| formula | space group | theory | remark | result |
|---|---|---|---|---|
| CuInSTe | I2$_{1}$2$_{1}$2$_{1}$ | LDA | - | average volume per atom 24.1 Å^3/atom |
| HfTaSi | Fmmm | r2SCAN | - | ρ$_{calc}$ 12.58 g/cm3; average nearest-neighbor distance 2.655 Å; cell parameter a 5.131 Å; b-axis lattice constant 8.788 Å; unit-cell edge length c 9.079 Å; shortest Ta–X distance (X any atom) 2.679 Å |
| Cu2MgGeTe4 | I-42m | PBEsol | without LO-TO splitting | highest Γ-point phonon frequency 259 1/cm |
| PrFe$_{2}$SiGe | Cmcm | PET-OMat-S (machine-learned potential) | - | formation energy -0.53 eV per atom |
| BaLaAuGa | F-43m | LDA | - | formation energy -0.49 eV per atom |
| TbY$_{2}$AuZn$_{2}$ | P$\bar{3}$m1 | HSE06 | - | magnetic moment 1.07 μB per atom |
| Cu3AuZn4 | P4/mmm | MS-B86bl | doubtful: it includes the strain energy of another functional's geometry | formation energy -0.13 eV per atom |
| KVI3 | P63/mmc | r2SCAN | not the ground state | magnetic moment 0.60 μB per atom |
| MgScNO | P4/mmm | PBEsol | - | elastic stiffness constant C$_{33}$ 354.1 GPa; elastic stiffness constant C$_{44}$ 150.8 GPa; Poisson's ratio (Voigt–Reuss–Hill average) 0.195; polycrystalline P-wave velocity 9.772 km s⁻¹; polycrystalline shear wave velocity 6.016 km s⁻¹; Θ$_{D}$ (elastic) 902.9 K |
| CdHgZnSe3 | Pmm2 | HSE06 | - | calculated direct band gap 1.023 eV |
| TiNiCu$_{2}$ | P4/nmm | EAM (force field) | doubtful: it relaxed to a cell whose proportions differ from the given one's by over 8% | average volume per atom 13.3 Å^3/atom |
| K$_{2}$Zn$_{2}$STe$_{2}$ | C2/m | r2SCAN+D4 | - | average electron effective mass 0.32 m0 |